compound	case	functional	remark	thermochemical reaction threshold ΔE(0 K) [eV]
gas-phase dissociative ionization e⁻ + Zr(NH2)2(NMe2) → Zr(NH2)(NMe2) + NH2⁺ + 2 e⁻	-	CCSD(T)//ωB97X-D3(BJ)	not checked against measurements; a ground state's spin is unsure	15.64
F⁻ production by DEA to gas-phase TaHF with TaH as the neutral fragment	-	B2GP-PLYP-D3(BJ)//ωB97X-D3(BJ)	not checked against measurements; includes a large, rough spin-orbit shift; a ground state's spin is unsure	2.99
Cl⁻ production by DEA to gas-phase NbCl₅(NH₃) with NbCl₄(NH₃) as the neutral fragment	-	r²SCAN-D4//ωB97X-D3(BJ)	not checked against measurements	-0.36
gas-phase dipolar dissociation e⁻ + Sb(CF₃)₃ → Sb(CF₃)₂⁻ + CF₃⁺ + e⁻	-	ωB97M-V//ωB97X-D3(BJ)	not checked against measurements	8.80
gas-phase ion-pair formation e⁻ + RuMeCl3 → RuCl3⁻ + CH3⁺ + e⁻	-	CCSD(T)//ωB97X-D3(BJ)	not checked against measurements; a large triples correction; a ground state's spin is unsure	8.05
gas-phase dissociative ionization e⁻ + InMe3(NCMe) → InMe3 + MeCN⁺ + 2 e⁻	NCMe: acetonitrile	ωB97M-V//ωB97X-D3(BJ)	not checked against measurements	12.32
gas-phase ion-pair formation e⁻ + PCl2(OSiMe3) → PCl(OSiMe3)⁺ + Cl⁻ + e⁻	-	B2GP-PLYP-D3(BJ)//ωB97X-D3(BJ)	not checked against measurements	7.01
reaction SiFClBrI(g) + e⁻ → SiClBrI⁺(g) + F(g) + 2e⁻	-	CCSD(T)//ωB97X-D3(BJ)	not checked against measurements	13.92
gas-phase dissociative electron attachment e⁻ + BCl2(acac) → BCl2⁻ + acac	acac: acetylacetonato	r²SCAN-D4//ωB97X-D3(BJ)	not checked against measurements	4.40
gas-phase dissociative ionization e⁻ + Zn(OSiMe3) → Zn⁺ + OSiMe3 + 2 e⁻	-	ωB97M-V//ωB97X-D3(BJ)	not checked against measurements	11.37
gas-phase ion-pair formation e⁻ + TiCl2(NMe2)2 → TiCl(NMe2)2⁺ + Cl⁻ + e⁻	-	ωB97M-V//ωB97X-D3(BJ)	not checked against measurements	7.46
the gas-phase dissociative ionization e⁻ + InMe(NH2)2 → InMe(NH2)⁺ + NH2 + 2 e⁻	-	ωB97M-V//ωB97X-D3(BJ)	not checked against measurements	9.38
reaction Mo(O₂CH)(g) + e⁻ → Mo⁻(g) + O₂CH(g)	-	r²SCAN-D4//ωB97X-D3(BJ)	not checked against measurements	3.08
H⁻ production by DEA to gas-phase AsH₂I with AsHI as the neutral fragment	-	CCSD(T)//ωB97X-D3(BJ)	not checked against measurements	2.20
gas-phase dissociative electron attachment e⁻ + Fe(CO)4(SMe2) → Fe(CO)4⁻ + Me2S	-	ωB97M-V//ωB97X-D3(BJ)	not checked against measurements; the double hybrid and the other functionals disagree	-0.87
gas-phase dissociative ionization e⁻ + GaCl(NEtMe) → Ga(NEtMe) + Cl⁺ + 2 e⁻	-	PBE0-D3(BJ)//ωB97X-D3(BJ)	not checked against measurements	15.52
electron-induced dipolar dissociation of gaseous C₂HF₅ into H⁻ and C₂F₅⁺	parent molecule: pentafluoroethane	B2GP-PLYP-D3(BJ)//ωB97X-D3(BJ)	not checked against measurements	13.07
gas-phase dissociative ionization e⁻ + isoprene → CH3CCH2⁺ + C2H3 + 2 e⁻	parent molecule: 2-methyl-1,3-butadiene	B2GP-PLYP-D3(BJ)//ωB97X-D3(BJ)	this method's mean absolute error is over its lab check's limit	12.24
reaction GeHBr(g) + e⁻ → GeH⁺(g) + Br(g) + 2e⁻	-	B2GP-PLYP-D3(BJ)//ωB97X-D3(BJ)	not checked against measurements	11.18
gas-phase dissociative electron attachment e⁻ + SnHEt → SnH⁻ + C2H5	-	PBE0-D3(BJ)//ωB97X-D3(BJ)	not checked against measurements	0.83
the gas-phase dissociative ionization e⁻ + B(SiCl3)Cl2 → B(SiCl3)Cl + Cl⁺ + 2 e⁻	-	CCSD(T)//ωB97X-D3(BJ)	not checked against measurements	17.94
gas-phase dissociative electron attachment e⁻ + InMe(OAc) → In(OAc)⁻ + CH3	-	ωB97M-V//ωB97X-D3(BJ)	not checked against measurements	0.56
the gas-phase dissociative ionization e⁻ + ScCl2(OEt) → ScCl(OEt) + Cl⁺ + 2 e⁻	-	r²SCAN-D4//ωB97X-D3(BJ)	not checked against measurements	18.32
electron-induced dipolar dissociation of gaseous RuH₂Cl into H⁻ and RuHCl⁺	-	B2GP-PLYP-D3(BJ)//ωB97X-D3(BJ)	not checked against measurements; a species has a lower, rearranged form	10.42